Computed values

Task: estimate the LDA result for W3Mo5 (C2/m) (+2.25% shear strain between [001] and [010]).
Answer: density of electronic states g(E) within roughly 0.2 eV on either side of the Fermi level 0.532 states/eV per atom

Q: What does RPBE give for CoNiIn2 (P4/mmm) (-2.4% biaxial strain in the (001) plane)?
A: The density of electronic states g(E) within roughly 0.2 eV on either side of the Fermi level is 0.600 states/eV per atom, the Fermi velocity averaged over the Fermi surface is 4.467 10⁵ m/s, the spin polarisation near the Fermi level is -13.68 %, the highest spin magnetic moment among all atomic sites is 0.740 Bohr magnetons, the E(ε) − E(0) is 7.254 meV per atom and the average in-plane stress (tensile positive) is -2.460 GPa.

Task: estimate the PBE result for CuO (P4_2/mmc) (+4.5% biaxial strain in the (100) plane, other dimensions held).
Answer: density of electronic states g(E) within roughly 0.2 eV on either side of the Fermi level 0.566 states/eV per atom and Fermi velocity averaged over the Fermi surface 2.919 10⁵ m/s

Task: estimate the r²SCAN result for L12 PtAu3 (+1% uniaxial strain along [111]) (remark: doubtful: the k-mesh, or the interpolation on it, may be too coarse).
Answer: density of electronic states g(E) within roughly 0.2 eV on either side of the Fermi level 0.428 states/eV per atom and Fermi velocity averaged over the Fermi surface 7.240 10⁵ m/s

Q: What does r²SCAN give for CrB-type CaSi (Cmcm)?
A: The density of electronic states g(E) within roughly 0.2 eV on either side of the Fermi level is 0.381 states/eV per atom and the Fermi velocity averaged over the Fermi surface is 3.928 10⁵ m/s.

Q: What does PBEsol give for rock-salt LaSb (Fm-3m)?
A: The density of electronic states g(E) within roughly 0.2 eV on either side of the Fermi level is 0.150 states/eV per atom and the Fermi velocity averaged over the Fermi surface is 5.170 10⁵ m/s.

Q: What does LDA give for TaWMo3P5 (P3m1)?
A: The density of electronic states g(E) within roughly 0.2 eV on either side of the Fermi level is 0.390 states/eV per atom.

Q: What does LDA give for GaAlNAs (Pmm2) (+3.6% shear strain between [001] and [100])?
A: The density of electronic states g(E) within roughly 0.2 eV on either side of the Fermi level is 0.149 states/eV per atom, the E(ε) − E(0) is 4.871 meV per atom and the τ is 2.761 GPa.

Task: estimate the r²SCAN result for CoAg2Cu (P-6m2) (+1% biaxial strain in the (0001) plane).
Answer: density of electronic states g(E) within roughly 0.2 eV on either side of the Fermi level 0.436 states/eV per atom, Fermi velocity averaged over the Fermi surface 6.486 10⁵ m/s, spin polarisation near the Fermi level -37.20 % and highest spin magnetic moment among all atomic sites 2.106 Bohr magnetons

Q: What does LAK give for MnFeAlAs (P2_1) (-1% uniaxial strain along [100])?
A: The density of electronic states g(E) within roughly 0.2 eV on either side of the Fermi level is 0.468 states/eV per atom, the spin polarisation near the Fermi level is -9.07 % and the highest spin magnetic moment among all atomic sites is 2.850 Bohr magnetons.

Q: What does AM05 give for CoNi3Al4 (Im-3m)?
A: The density of electronic states g(E) within roughly 0.2 eV on either side of the Fermi level is 0.603 states/eV per atom, the spin polarisation near the Fermi level is -15.71 % and the highest spin magnetic moment among all atomic sites is 0.423 Bohr magnetons.

Task: estimate the PBE result for K2TaNbS6 (P4/mmm) (remark: doubtful).
Answer: density of electronic states g(E) within roughly 0.2 eV on either side of the Fermi level 0.325 states/eV per atom